Computed values

## perovskite polymorph of GdScO3, orthorhombic Pnma film, (110) epitaxy, isotropic in-plane strain -2%
HSE06 on r2SCAN+rVV10 geometries results
remark: not checked against measurements; 4f levels left out
computed band gap: 6.21 eV